DFT results

CdPbTeSe [P-6m2] was studied in TPSS, where its density of states N(E) averaged over approximately EF ± 0.2 eV equals 0.041 states/eV per atom. Within LDA, GaMn3N [Pm-3m] ([110], [001] shear strain component = +5.4%) is found to have a density of states N(E) averaged over approximately EF ± 0.2 eV of 0.752 states/eV per atom, a spin polarization near EF of -24.45 % and a max. atomic spin moment ms of 1.031 μ_B. As measured, unstrained GaMn3N (cubic, Pm-3m) has an ordered moment of 2.34 μB (for Mn, 4.2 K).